Simulation summary

compound	space group	case	method	result	experiment
AlInSb2	P-4m2, No. 115	ε_[001] = +0.8%, uniaxial	r²SCAN	lowest Γ-point phonon frequency excluding acoustic modes (imaginary reported as negative) 53.82 cm⁻¹	-
Li4SrSe2I2	P4/mmm	-	GGA-PBEsol	lowest Γ-point phonon frequency excluding acoustic modes (imaginary reported as negative) 22.62 cm⁻¹	-
SnSSe	-	two-dimensional structure, biaxially strained in plane by -1.6%	PET-MAD-S 1.6 (machine-learned potential)	lowest Γ-point phonon frequency excluding acoustic modes (imaginary reported as negative) 135.4 cm⁻¹	-
GeSiO4	Cmmm	-	GGA-PBE	lowest Γ-point phonon frequency excluding acoustic modes (imaginary reported as negative) 178.6 cm⁻¹	-
Ga2PdLi	Fm-3m, No. 225	-	GGA-PBEsol	lowest Γ-point phonon frequency excluding acoustic modes (imaginary reported as negative) 145.9 cm⁻¹	-
PtS2	P-3m1, No. 164	-	PET-OMat-S+D3(BJ) (machine-learned potential)	lowest Γ-point phonon frequency excluding acoustic modes (imaginary reported as negative) 290.8 cm⁻¹	-
Ga2CaSe4	I-4, No. 82	-	GGA-PBE	lowest Γ-point phonon frequency excluding acoustic modes (imaginary reported as negative) 67.32 cm⁻¹	-
1T-TaSe2	P-3m1, No. 164	-1% isotropic strain within the (0001) plane	PBE+D3(BJ)	lowest Γ-point phonon frequency excluding acoustic modes (imaginary reported as negative) 156.6 cm⁻¹	-
Al2GaInP4	R3m, No. 160	-3% isotropic strain within the (0001) plane	GFN1-xTB (tight binding)	lowest Γ-point phonon frequency excluding acoustic modes (imaginary reported as negative) 39.42 cm⁻¹	-
SnY2SrO6	R32, No. 155	-	SevenNet-l3i5+D3(BJ) (machine-learned potential)	lowest Γ-point phonon frequency excluding acoustic modes (imaginary reported as negative) -183.7 cm⁻¹	-
breithauptite (NiSb)	-	ε_[0001] = -2%, uniaxial	DFT-LDA	lowest Γ-point phonon frequency excluding acoustic modes (imaginary reported as negative) 135.2 cm⁻¹	-
AlInAsSb	Pmm2, No. 25	+2.4% isotropic strain within the (001) plane	PW91	lowest Γ-point phonon frequency excluding acoustic modes (imaginary reported as negative) 60.12 cm⁻¹	-
InTiLa2O6	P4/mmm, No. 123	-	SevenNet-0 (machine-learned potential)	lowest Γ-point phonon frequency excluding acoustic modes (imaginary reported as negative) -216.8 cm⁻¹	-
SiGe3	P-6m2, No. 187	-	GGA-PBEsol	lowest Γ-point phonon frequency excluding acoustic modes (imaginary reported as negative) 49.21 cm⁻¹	-
zincite (ZnO)	-	ε_[11-20] = -1%, uniaxial	PET-MAD-S 1.6 (machine-learned potential)	lowest Γ-point phonon frequency excluding acoustic modes (imaginary reported as negative) 91.43 cm⁻¹	-
rutile TiO2	-	-1% isotropic strain within the (001) plane	r²SCAN	lowest Γ-point phonon frequency excluding acoustic modes (imaginary reported as negative) 85.19 cm⁻¹; relative permittivity εr (electronic contribution, averaged over directions) 7.036; zero-frequency electronic refractive index (directional average) 2.652	unstrained TiO2 (rutile, P42/mnm): electronic permittivity = 7 (single crystal, direction not clearly stated), refractive index = 2.584 (at 618 nm)
PbTe	P63/mmc, No. 194	-3% isotropic strain within the (0001) plane	CHGNet 0.3.0 (machine-learned potential)	lowest Γ-point phonon frequency excluding acoustic modes (imaginary reported as negative) 18.43 cm⁻¹	-
BP	P-6m2	-	r2SCAN+rVV10	lowest Γ-point phonon frequency excluding acoustic modes (imaginary reported as negative) 41.35 cm⁻¹	-
wurtzite CuH	-	-2% isotropic strain within the (10-10) plane	CHGNet 0.3.0 (machine-learned potential)	lowest Γ-point phonon frequency excluding acoustic modes (imaginary reported as negative) 45.41 cm⁻¹	-
Sb3GaSe4Te2	-	two-dimensional structure, biaxially strained in plane by +6%	GGA-PBE	lowest Γ-point phonon frequency excluding acoustic modes (imaginary reported as negative) 26.13 cm⁻¹	-
VTiO4	I-4m2, No. 119	input structure: Imm2	SevenNet-0 (machine-learned potential)	lowest Γ-point phonon frequency excluding acoustic modes (imaginary reported as negative) -76.31 cm⁻¹	-
AgAuPt2	P2/m, No. 10	-	EAM (force field)	lowest Γ-point phonon frequency excluding acoustic modes (imaginary reported as negative) 57.53 cm⁻¹	-
chernovite-(Y) (YAsO4)	-	ε_[100] = -0.8%, uniaxial	GGA-PBE	lowest Γ-point phonon frequency excluding acoustic modes (imaginary reported as negative) 93.23 cm⁻¹; relative permittivity εr (electronic contribution, averaged over directions) 3.601; zero-frequency electronic refractive index (directional average) 1.898	-
Sb2GaAlN4	P3m1, No. 156	-	MACE-MPA-0 (machine-learned potential)	lowest Γ-point phonon frequency excluding acoustic modes (imaginary reported as negative) -59.80 cm⁻¹	-